Computed values

amorphous Al2O3 with 7.2 F per nm², reaction Al(HCOO)2* + F* → Al vacancy + AlF(HCOO)2(g) at a top Al atom (originally bonded to 2 O and 2 F), 1.11 nm² cell | ωB97M-V//r²SCAN+rVV10 (remark: not checked against measurements; a state may be metastable; one patch of a glass that a learned potential made; the surface is metastable, as it has a lower form) | E_des of the etch product 3.22 eV
F-terminated β-Ga2O3(010) (11.6 F/nm²), reaction Ga(OH)2* + F* → Ga vacancy + GaF(OH)2(g) at a top Ga atom (originally bonded to 3 F and 2 O), 1.37 nm² supercell | r²SCAN+rVV10 (remark: not checked against measurements; the surface is metastable, as it has a lower form) | E_des of the etch product 5.48 eV
chlorine-terminated m-HfO2(-111) with a Cl surface density of 9.2 nm⁻², reaction Hf(HCOO)* + 3 Cl* → Hf vacancy + HfCl3(HCOO)(g) at a top Hf atom (originally bonded to 4 O and 3 Cl), 1.31 nm² supercell | ωB97M-V//r²SCAN+rVV10 (remark: not checked against measurements; a state may be metastable; includes the strain of a crowded layer; may include a rearrangement of the surface) | E_des of the etch product 2.57 eV
HfF4 (100) with one HfF4 unit added, reaction Hf(NH3)2* + 4 F* → HfF4(NH3)2(g) at the added Hf atom (originally bonded to 6 F), 1.52 nm² supercell | rev-vdW-DF2//r²SCAN+rVV10 (remark: not checked against measurements) | E_des of the etch product 2.53 eV
GaF3(01-12) at its fivefold site, reaction Ga(hfac)2* + F* → Ga vacancy + GaF(hfac)2(g) at a top Ga atom (originally bonded to 5 F), 2.01 nm² cell | RPBE//r²SCAN+rVV10 (remark: not checked against measurements; a state may be metastable) | E_des of the etch product -1.02 eV
α-AlF3(01-12) with one added AlF3 unit, reaction AlBr2* + F* → AlFBr2(g) at the added Al atom (originally bonded to 5 F), 1.92 nm² cell | ωB97M-V//r²SCAN+rVV10 (remark: not checked against measurements; a state may be metastable) | E_des of the etch product 3.01 eV
β-ZrF4(100) + 1 ZrF4 unit, reaction Zr(TMEDA)* + 4 F* → ZrF4(TMEDA)(g) (TMEDA = tetramethylethylenediamine) at the added Zr atom (originally bonded to 6 F), 1.54 nm² supercell | RPBE//r²SCAN+rVV10 (remark: not checked against measurements) | E_des of the etch product -0.64 eV
fluorinated monoclinic ZrO2(-111) surface at a F coverage of 18.0 nm⁻², reaction ZrBr4* → Zr vacancy + ZrBr4(g) at a top Zr atom (originally bonded to already come out onto the surface, 6.4 Å from its site, and has 6 F), reconstructed surface, 1.33 nm² cell | RPBE//r²SCAN+rVV10 (remark: not checked against measurements; a state may be metastable; includes a rearrangement of the surface; the surface has many rebuilt forms, and lower ones may exist; the surface is metastable, as it has a lower form) | E_des of the etch product 0.10 eV